Within HSE06, the Ca–Mg complex (Ca_La–Mg_Al) in rhombohedral perovskite LAO (lowest formation energy configuration for each q) (remark: rough, as the host's stress is far from linear; not checked against measurements) is found to have a relaxation volume ΔV_rel of the 0 charge state of 8.0 Å³, a formation energy sensitivity to equibiaxial tensile strain in the (001) plane for the defect with charge 0, ∂E_form/∂ε of -69 meV/%, a lowest slope of formation energy vs. tensile strain among defect orientations, uniaxial stress along [100], charge 0 of -119 meV/% and a dE_f/dε for uniaxial stress ∥ [100] (ε > 0 in tension, q = 0, max. over orientations) of 69 meV/%.
The Ca–Ca complex (Ca_Ga–Ca_Ga) in gallium(III) nitride (lowest formation energy configuration for each q) was studied in HSE06 (remark: the pair may not be bound; not checked against measurements), where its trace of the relaxation volume tensor for q = -2, E_F at the VBM equals 22.7 Å³, its relaxation volume in charge state -2 with the Fermi level at the conduction band minimum equals 10.5 Å³, its dE_f/dε_∥ ((001) biaxial strain, tension positive, charge state -2, E_F = E_VBM) equals -482 meV/%, its dE_f/dε for uniaxial stress ∥ [100] (ε > 0 in tension, q = -2, E_F = E_VBM, min. over orientations) equals -166 meV/% and its max. dE_f/dε over orientations (uniaxial stress ∥ [100], tensile ε > 0, q = -2, E_F = E_VBM) equals -163 meV/%.
The F–Ti complex (F_O–Ti_Hf) in HZO [Pc] (ordered alloy, ground-state structure in each charge state) was studied in HSE06 (remark: not checked against measurements), where its trace of the relaxation volume tensor for q = -1, E_F at the VBM equals 2.5 Å³ and its relaxation volume in charge state -1 with the Fermi level at the conduction band minimum equals 0.7 Å³.
Within r2SCAN, the B–Li complex (B_Be–Li_Be) in wurtzite beryllia [P63mc] (lowest formation energy configuration for each q) (remark: not checked against measurements) is found to have a relaxation volume ΔV_rel of the 0 charge state of 1.7 Å³, a formation energy sensitivity to equibiaxial tensile strain in the (001) plane for the defect with charge 0, ∂E_form/∂ε of -55 meV/%, a lowest slope of formation energy vs. tensile strain among defect orientations, uniaxial stress along [100], charge 0 of -35 meV/% and a dE_f/dε for uniaxial stress ∥ [100] (ε > 0 in tension, q = 0, max. over orientations) of -14 meV/%.
Ta incorporated on the Ga sublattice (Ta_Ga) in gallium(III) arsenide (lowest formation energy configuration for each q) was studied in DD-r²SCAN, where its trace of the relaxation volume tensor for q = +2, E_F at the VBM equals 12.2 Å³, its relaxation volume in charge state +2 with the Fermi level at the conduction band minimum equals 48.7 Å³, its dE_f/dε_∥ ((001) biaxial strain, tension positive, charge state +2, E_F = E_VBM) equals -65 meV/% and its linear coefficient of E_f(ε) for uniaxial stress in the [110] direction, ε > 0 in tension, charge state +2, ε_F at the VBM equals -32 meV/%.
Within DD-r²SCAN, the Ta–vacancy complex (Ta_Sn–V_Sn) in cassiterite (stannic oxide) (lowest formation energy configuration for each q) (remark: not checked against measurements) is found to have a trace of the relaxation volume tensor for q = -2, E_F at the VBM of 6.3 Å³ and a relaxation volume in charge state -2 with the Fermi level at the conduction band minimum of -10.9 Å³.
B on C's site next to Si on C's site in 4H-SiC [P63mc] (in its lowest form at each charge) was studied in r2SCAN (remark: not checked against measurements), where its trace of the relaxation volume tensor for q = -1, E_F at the VBM equals 20.9 Å³, its relaxation volume in charge state -1 with the Fermi level at the conduction band minimum equals 20.6 Å³, its dE_f/dε_∥ ((001) biaxial strain, tension positive, charge state -1, E_F = E_VBM) equals -498 meV/%, its dE_f/dε for uniaxial stress ∥ [100] (ε > 0 in tension, q = -1, E_F = E_VBM, min. over orientations) equals -203 meV/% and its max. dE_f/dε over orientations (uniaxial stress ∥ [100], tensile ε > 0, q = -1, E_F = E_VBM) equals -192 meV/%.
Within r2SCAN, the Hf–Mg complex (Hf_In–Mg_In) in bixbyite indium(III) oxide (lowest formation energy configuration for each q) (remark: not checked against measurements) is found to have a relaxation volume ΔV_rel of the 0 charge state of -6.4 Å³, a min. slope of formation energy vs. (001) biaxial tensile strain across orientational variants of the defect, charge 0 of 63 meV/%, an upper bound over defect orientations of the formation energy change per unit tensile biaxial strain in the (001) plane, defect charge 0 of 73 meV/%, a lowest slope of formation energy vs. tensile strain among defect orientations, uniaxial stress along [110], charge 0 of 17 meV/% and a dE_f/dε for uniaxial stress ∥ [110] (ε > 0 in tension, q = 0, max. over orientations) of 29 meV/%.
Al on Hf's site next to W on Hf's site in monoclinic HfO2 [P21/c] (in its lowest form at each charge) was studied in r2SCAN (remark: not checked against measurements), where its trace of the relaxation volume tensor for q = +1, E_F at the VBM equals -9.2 Å³, its relaxation volume in charge state +1 with the Fermi level at the conduction band minimum equals -8.3 Å³, its dE_f/dε_∥ ((001) biaxial strain, tension positive, charge state +1, E_F = E_VBM) equals 294 meV/% and its linear coefficient of E_f(ε) for uniaxial stress in the [100] direction, ε > 0 in tension, charge state +1, ε_F at the VBM equals 98 meV/%.
Within DD-r²SCAN, Bi on Si's site next to a vacancy of Si in diamond cubic Si [Fd-3m] (in its lowest form at each charge) (remark: the spin is unsure) is found to have a relaxation volume ΔV_rel of the 0 charge state of 2.6 Å³, a min. slope of formation energy vs. (001) biaxial tensile strain across orientational variants of the defect, charge 0 of -41 meV/%, an upper bound over defect orientations of the formation energy change per unit tensile biaxial strain in the (001) plane, defect charge 0 of -10 meV/%, a lowest slope of formation energy vs. tensile strain among defect orientations, uniaxial stress along [110], charge 0 of -37 meV/% and a dE_f/dε for uniaxial stress ∥ [110] (ε > 0 in tension, q = 0, max. over orientations) of 8 meV/%.
Within HSE06, the Hf–O complex (Hf_Si–O_N) in beta-silicon nitride [P63/m] (lowest formation energy configuration for each q) (remark: not checked against measurements) is found to have a trace of the relaxation volume tensor for q = +1, E_F at the VBM of 10.3 Å³, a relaxation volume in charge state +1 with the Fermi level at the conduction band minimum of 12.5 Å³, a dE_f/dε_∥ ((001) biaxial strain, tension positive, charge state +1, E_F = E_VBM) of -235 meV/%, a dE_f/dε for uniaxial stress ∥ [100] (ε > 0 in tension, q = +1, E_F = E_VBM, min. over orientations) of -150 meV/% and a max. dE_f/dε over orientations (uniaxial stress ∥ [100], tensile ε > 0, q = +1, E_F = E_VBM) of -3 meV/%.
K at an interstitial site (K_i) in c-boron nitride (minimum-energy geometry along the jump path) was studied in HSE06 (remark: a rival form or path lies close; not checked against measurements), where its trace of the relaxation volume tensor for q = +1, E_F at the VBM equals 18.7 Å³ and its relaxation volume in charge state +1 with the Fermi level at the conduction band minimum equals 19.2 Å³.
Within HSE06, the C–Mg complex (C_Al–Mg_Al) in α-aluminum oxide [R-3c] (lowest formation energy configuration for each q) (remark: not checked against measurements) is found to have a relaxation volume ΔV_rel of the 0 charge state of 5.5 Å³, a formation energy sensitivity to equibiaxial tensile strain in the (001) plane for the defect with charge 0, ∂E_form/∂ε of -43 meV/%, a lowest slope of formation energy vs. tensile strain among defect orientations, uniaxial stress along [100], charge 0 of -28 meV/% and a dE_f/dε for uniaxial stress ∥ [100] (ε > 0 in tension, q = 0, max. over orientations) of -8 meV/%.
Within HSE06, Ga on Zr's site next to Ge on Zr's site in monoclinic ZrO2 [P21/c] (in its lowest form at each charge) (remark: not checked against measurements) is found to have a trace of the relaxation volume tensor for q = -1, E_F at the VBM of -4.6 Å³, a relaxation volume in charge state -1 with the Fermi level at the conduction band minimum of -4.0 Å³, a dE_f/dε_∥ ((001) biaxial strain, tension positive, charge state -1, E_F = E_VBM) of 229 meV/% and a linear coefficient of E_f(ε) for uniaxial stress in the [100] direction, ε > 0 in tension, charge state -1, ε_F at the VBM of 20 meV/%.
Within HSE06, the Li–Si complex (Li_Zn–Si_Zn) in zinc(II) oxide (lowest formation energy configuration for each q) (remark: not checked against measurements) is found to have a trace of the relaxation volume tensor for q = +1, E_F at the VBM of -4.5 Å³, a relaxation volume in charge state +1 with the Fermi level at the conduction band minimum of -1.9 Å³, a dE_f/dε_∥ ((001) biaxial strain, tension positive, charge state +1, E_F = E_VBM) of 28 meV/%, a dE_f/dε for uniaxial stress ∥ [100] (ε > 0 in tension, q = +1, E_F = E_VBM, min. over orientations) of 5 meV/% and a max. dE_f/dε over orientations (uniaxial stress ∥ [100], tensile ε > 0, q = +1, E_F = E_VBM) of 13 meV/%.
The Mg–S complex (Mg_In–S_P) in indium(III) phosphide (lowest formation energy configuration for each q) was studied in DD-r²SCAN, where its relaxation volume ΔV_rel of the 0 charge state equals -2.6 Å³, its formation energy sensitivity to equibiaxial tensile strain in the (001) plane for the defect with charge 0, ∂E_form/∂ε equals 11 meV/%, its lowest slope of formation energy vs. tensile strain among defect orientations, uniaxial stress along [110], charge 0 equals 4 meV/% and its dE_f/dε for uniaxial stress ∥ [110] (ε > 0 in tension, q = 0, max. over orientations) equals 6 meV/%.